* non-crystalline HfO₂ layer over a non-crystalline In₃GaZn₂O₈ underlayer, Zn atom (bonded to 4 O at 1.86 to 2.02 Å; 2.0 Å from the defect's centre; 1.9 Å into the amorphous In3GaZn2O8 from the interface) at N on O's site with added H (charge +5; spin moment 1 μB; 1.8 Å into the amorphous In3GaZn2O8 from the interface) in a stack: PBEsol ΔSCF on HSE06 geometries (remark: atoms' shifts narrowly missed their lab check; one small model of the interface; the mean of any spin-split line; includes a wider rearrangement of the stack; atoms move off their sites) ΔE_B(Zn 2p) relative to the same atom in the defect-free system 1.07 eV
* a-GaZnO (Ga:Zn = 1:5), Zn atom (with a share of the trapped electrons; neighbours O at 1.99, 2.01 and 2.09 Å; nearest metal Ga at 2.40 Å; 1.73 Å from the defect) at an O vacancy (charge 0; the missing O was bonded to 1 Ga and 3 Zn; nearest metals Ga at 1.4 Å, Zn at 1.7 Å, Zn at 2.0 Å, Zn at 2.3 Å and Zn at 3.4 Å): HSE06 ΔSCF on r2SCAN geometries (remark: not checked against measurements; a learned potential made the glass) Zn 2p core-level binding energy shift relative to the Zn average in the defect-free film -0.07 eV
* amorphous In-Ga-Zn-O (In:Ga:Zn = 1:2:1), random atom, free of defects: r2SCAN ΔSCF (remark: not checked against measurements; a learned potential made the glass) Zn 2p XPS binding-energy shift from the element's mean in the defect-free film (16-site average) -0.03 eV, E_b(Zn 2p, lowest of 16 sites) − E_b(Zn 2p, defect-free film mean) -0.45 eV, Zn 2p BE shift vs. the defect-free film's Zn mean (highest of 16 sites) 0.62 eV, Zn 2p XPS BE shift variability between sites (1 SD, n = 16) 0.28 eV, site-averaged Zn 2p CLS in 4-fold oxygen coordination (12 sites, site BE minus mean Zn BE in the defect-free film) 0.01 eV, site-averaged Zn 2p CLS in 5-fold oxygen coordination (3 sites, site BE minus mean Zn BE in the defect-free film) -0.24 eV
* a-InZnO (In:Zn = 1:5), Zn atom (with a share of the trapped electrons; neighbours O at 1.94, 1.98 and 1.99 Å; nearest metal In at 2.72 Å; 2.77 Å from the defect) at interstitial H (charge -1; as a hydroxyl; nearest metals Zn at 2.4 Å, Zn at 2.4 Å, Zn at 2.6 Å, Zn at 2.8 Å and In at 2.9 Å): LAK ΔSCF on r2SCAN geometries (remark: not checked against measurements; a learned potential made the glass; it may ionize in a larger cell; metals trap two of the electrons, and in HSE06 such forms are almost never as stable as charge +1; without the cell's charged background, about 0.2 eV higher per unit of positive charge) Zn 2p core-level binding energy shift relative to the Zn average in the defect-free film -0.40 eV
* InGaZnO₄ (amorphous, low density, 5.53 g/cm³), Zn atom (neighbours O at 1.94, 1.97, 1.99 and 2.10 Å; nearest metal Zn at 2.93 Å; 3.66 Å from the defect) at interstitial H (charge +1; as a hydroxyl; nearest metals Ga at 2.3 Å, Zn at 2.3 Å, Zn at 2.7 Å, Ga at 2.8 Å and In at 3.0 Å): HSE06 ΔSCF on r2SCAN geometries (remark: not checked against measurements; a learned potential made the glass; without the cell's charged background, about 0.2 eV higher per unit of positive charge) Zn 2p core-level binding energy shift relative to the Zn average in the defect-free film 0.59 eV
* a-InZnO (In:Zn = 2:1), Zn atom (neighbours O at 1.92, 1.94 and 2.02 Å; H at 1.62 Å; nearest metal Zn at 2.61 Å; 1.62 Å from the defect) at interstitial H (charge -1; as H on metal; nearest metals Zn at 1.6 Å, Zn at 1.7 Å, In at 2.9 Å, In at 3.3 Å and Zn at 3.6 Å): r2SCAN ΔSCF (remark: not checked against measurements; a learned potential made the glass; usually not the lowest form at this charge; includes a lasting rearrangement of the glass; without the cell's charged background, about 0.2 eV higher per unit of positive charge) Zn 2p core-level binding energy shift relative to the Zn average in the defect-free film 0.34 eV
* a-InZnO (In:Zn = 1:2), Zn atom (with a share of the trapped electrons; neighbours O at 1.94, 1.95 and 2.00 Å; nearest metal In at 2.61 Å; 3.31 Å from the defect) at interstitial H (charge -1; as a hydroxyl; nearest metals In at 2.5 Å, In at 2.6 Å, In at 2.8 Å, In at 2.9 Å and In at 3.3 Å): HSE06 ΔSCF on r2SCAN geometries (remark: not checked against measurements; a learned potential made the glass; metals trap two of the electrons, and in HSE06 such forms are almost never as stable as charge +1; includes a lasting rearrangement of the glass; without the cell's charged background, about 0.2 eV higher per unit of positive charge) Zn 2p core-level binding energy shift relative to the Zn average in the defect-free film -0.02 eV
* amorphous In-Zn oxide (In:Zn = 5:1), Zn atom (neighbours O at 1.94, 2.04, 2.11 and 2.43 Å; H at 1.75 Å; nearest metal In at 3.07 Å; 1.75 Å from the defect) at an O vacancy with one H 3.4 Å away (charge -1; as H on metal; the missing O was bonded to 3 In and 1 Zn; the metals nearest to the vacant site are In at 1.7 Å, In at 2.0 Å, In at 2.4 Å, In at 2.5 Å and Zn at 3.7 Å): LAK ΔSCF on r2SCAN geometries (remark: not checked against measurements; a learned potential made the glass; the structure isn't a minimum in HSE06; it may ionize in a larger cell; metals trap two of the electrons, and in HSE06 such forms are almost never as stable as charge +1; without the cell's charged background, about 0.2 eV higher per unit of positive charge) Zn 2p core-level binding energy shift relative to the Zn average in the defect-free film 0.54 eV
* amorphous In-Ga-Zn-O (In:Ga:Zn = 5:1:6), Zn atom (neighbours O at 1.83, 1.90 and 1.91 Å; nearest metal Ga at 2.82 Å; 2.56 Å from the defect) at an O vacancy (charge +2; the missing O was bonded to 4 Zn; nearest metals Zn at 2.5 Å, Zn at 2.6 Å, Zn at 2.6 Å, Zn at 2.9 Å and Zn at 3.0 Å): HSE06 ΔSCF on r2SCAN geometries (remark: not checked against measurements; a learned potential made the glass; without the cell's charged background, about 0.2 eV higher per unit of positive charge) Zn 2p core-level binding energy shift relative to the Zn average in the defect-free film 0.71 eV
* amorphous In-Ga-Zn-O (In:Ga:Zn = 2:1:3), Zn atom (neighbours O at 1.93, 2.02 and 2.05 Å; H at 1.59 Å; nearest metal In at 2.82 Å; 1.59 Å from the defect) at an O vacancy holding two H (charge 0; as two H on metals; the missing O was bonded to 1 Ga and 3 Zn; nearest metals Zn at 1.9 Å, Zn at 2.0 Å, Zn at 2.5 Å, Ga at 3.2 Å and Zn at 3.3 Å): LAK ΔSCF on r2SCAN geometries (remark: not checked against measurements; a learned potential made the glass) Zn 2p core-level binding energy shift relative to the Zn average in the defect-free film -0.09 eV
* a-InZnO (In:Zn = 1:3), Zn atom (neighbours O at 2.00, 2.02 and 2.08 Å; H at 1.62 Å; nearest metal Zn at 2.68 Å; 1.62 Å from the defect) at an O vacancy with one H 3.0 Å away (charge -1; as H on metal; the missing O was bonded to 1 In and 3 Zn; the metals nearest to the vacant site are Zn at 1.4 Å, Zn at 1.5 Å, In at 2.1 Å, Zn at 2.5 Å and Zn at 3.2 Å): r2SCAN ΔSCF (remark: not checked against measurements; a learned potential made the glass; it may ionize in a larger cell; metals trap two of the electrons, and in HSE06 such forms are almost never as stable as charge +1; without the cell's charged background, about 0.2 eV higher per unit of positive charge) Zn 2p core-level binding energy shift relative to the Zn average in the defect-free film 0.35 eV
* a-GaZnO (Ga:Zn = 1:1), Zn atom (neighbours O at 1.94, 1.95 and 2.15 Å; H at 1.62 Å; nearest metal Zn at 2.78 Å; 1.62 Å from the defect) at an O vacancy with one H 2.2 Å away (charge -1; as H on metal; the missing O was bonded to 2 Ga and 2 Zn; the metals nearest to the vacant site are Ga at 1.4 Å, Ga at 1.6 Å, Zn at 2.1 Å, Zn at 2.6 Å and Zn at 2.7 Å): HSE06 ΔSCF on r2SCAN geometries (remark: not checked against measurements; a learned potential made the glass; metals trap two of the electrons; without the cell's charged background, about 0.2 eV higher per unit of positive charge) Zn 2p core-level binding energy shift relative to the Zn average in the defect-free film -0.22 eV
* amorphous In-Ga-Zn-O (In:Ga:Zn = 1:3:6), Zn atom (neighbours O at 1.95, 1.98 and 2.12 Å; H at 1.57 Å; nearest metal Zn at 2.58 Å; 1.57 Å from the defect) at interstitial H (charge -1; as H on metal; nearest metals Zn at 1.6 Å, Zn at 1.8 Å, Zn at 2.6 Å, Ga at 2.9 Å and Ga at 3.4 Å): HSE06 ΔSCF on r2SCAN geometries (remark: not checked against measurements; a learned potential made the glass; usually not the lowest form at this charge; includes a lasting rearrangement of the glass; without the cell's charged background, about 0.2 eV higher per unit of positive charge) Zn 2p core-level binding energy shift relative to the Zn average in the defect-free film 0.27 eV
* non-crystalline Al₂O₃ layer over a non-crystalline InGaZnO₄ underlayer, Zn atom (bonded to 4 O at 1.94 to 2.05 Å; 2.9 Å from the defect's centre; 0.3 Å into the amorphous InGaZnO4 from the interface) at C on O's site with added H (charge +7; 2.8 Å into the amorphous InGaZnO4 from the interface) in a stack: r2SCAN ΔSCF on HSE06 geometries (remark: atoms' shifts narrowly missed their lab check; one small model of the interface; includes a wider rearrangement of the stack; an unsure alignment; atoms move off their sites) ΔBE(Zn 2p) vs. the interior mean of defect-free amorphous InGaZnO₄ 2.05 eV
* beta-Ga₂O₃, zinc-for-gallium substitution next to a silicon-for-gallium substitution, charge 0, on the Ga site with 4 O at 1.84 to 1.87 Å, atom: Zn with 4 O at 1.90 to 1.99 Å, part of the defect: r2SCAN ΔSCF (remark: such values missed their lab check, which had only other elements) Zn 2p BE shift referenced to the zinc-on-gallium defect with charge -1 0.59 eV, initial-state term of ΔE_B(Zn 2p) (reference: Zn on the Ga site, defect charge -1) 0.87 eV, final-state component of the Zn 2p CLS (vs. Zn_Ga with q = -1) -0.28 eV
* cubic SZn, hydrogen interstitial, charge -1, atom: Zn with 1 H at 1.78 Å, 4 S at 2.35 to 2.67 Å and 1 Zn at 2.99 Å, 1.8 Å from the defect: PBEsol ΔSCF on r2SCAN geometries (remark: such values missed their lab check, which had only other elements) E_B(Zn 2p) − E_B(Zn 2p, perfect crystal) -0.82 eV
* wurtzite OZn, lithium interstitial next to a copper-for-zinc substitution, charge 0, atom: Zn with 4 O at 1.93 to 2.06 Å and 1 Cu at 2.42 Å, 2.4 Å from the defect: HSE06 ΔSCF on r2SCAN geometries (remark: such values missed their lab check, which had only other elements) E_B(Zn 2p) − E_B(Zn 2p, perfect crystal) 0.18 eV
* amorphous Ga-Zn oxide (Ga:Zn = 5:1), metal atom (of those within 4 Å) whose 1s level changes most at interstitial H (charge +1): HSE06 ΔSCF on r2SCAN geometries (remark: not checked against measurements; a learned potential made the glass; without the cell's charged background, about 0.2 eV higher per unit of positive charge; some sites include a lasting rearrangement of the glass) minimum Zn 2p core-level shift (CLS) across 11 Zn sites, referenced to the mean Zn binding energy in the defect-free film -0.56 eV, highest zinc 2p binding-energy shift among the 11 sites occupied by zinc, with that element's mean in the defect-free film taken as zero 1.05 eV, site-averaged Zn 2p CLS in 3-fold oxygen coordination (3 sites, site BE minus mean Zn BE in the defect-free film) 0.81 eV, site-averaged Zn 2p CLS in 4-fold oxygen coordination (5 sites, site BE minus mean Zn BE in the defect-free film) 0.14 eV, site-averaged Zn 2p CLS in 5-fold oxygen coordination (3 sites, site BE minus mean Zn BE in the defect-free film) -0.16 eV
* amorphous In-Ga-Zn-O (In:Ga:Zn = 1:1:4), Zn atom (neighbours O at 1.91, 2.04 and 2.16 Å; H at 1.65 Å; nearest metal Zn at 2.76 Å; 1.65 Å from the defect) at an O vacancy with one H 2.1 Å away (charge -1; as H on metal; the missing O was bonded to 1 Ga and 2 Zn; the metals nearest to the vacant site are Ga at 1.5 Å, Zn at 1.6 Å, Zn at 1.9 Å, Ga at 3.3 Å and Zn at 3.4 Å): LAK ΔSCF on r2SCAN geometries (remark: not checked against measurements; a learned potential made the glass; it may ionize in a larger cell; metals trap two of the electrons, and in HSE06 such forms are almost never as stable as charge +1; without the cell's charged background, about 0.2 eV higher per unit of positive charge) Zn 2p core-level binding energy shift relative to the Zn average in the defect-free film 0.02 eV
* non-crystalline SiO₂ layer over a non-crystalline InGaZnO₄ underlayer, Zn atom (bonded to 3 O at 1.90 to 2.07 Å and 1 N at 2.00 Å; bonded to the added N; 1.1 Å into the amorphous InGaZnO4 from the interface) at an O vacancy with added N (charge -1; at the interface) in a stack: r2SCAN ΔSCF on HSE06 geometries (remark: atoms' shifts narrowly missed their lab check; one small model of the interface; includes a wider rearrangement of the stack) ΔE_B(Zn 2p) relative to the same atom in the defect-free system -0.37 eV
* CuAu-I ordered In₀.₅Ga₀.₅As, arsenic vacancy defect next to a zinc-for-gallium substitution, In and Ga in alternate (001) planes (the real alloy is mostly random), charge 0, atom: Zn with 3 As at 2.39 to 2.40 Å, part of the defect: HSE06 ΔSCF on r2SCAN geometries (remark: such values missed their lab check, which had only other elements; one k-point can split like atoms by about 0.3 eV) Zn 2p BE shift referenced to the zinc-on-gallium defect with charge -1 0.73 eV